First-principles data

RPBE//rev-vdW-DF2 gives the reaction Zr(MeCp)2(CH3)* → Zr(MeCp)2* + CH3* on Si-terminated ZrSi2(021) (axes c < a < b) (remark: this method puts whole depositions too far uphill) a surface reaction energy ΔE, each adsorbate in its own cell of -1.24 eV.

optB88-vdW//rev-vdW-DF2 gives adsorbed CH3N(CH3)CHC(CH3)O splitting into adsorbed N(CH3)2 and CH3C(CH)O on the η2-CuAl(001) slab (Al/Cu-terminated, axes b < c < a) (remark: not checked against measurements) a surface reaction energy ΔE, each adsorbate in its own cell of -0.83 eV.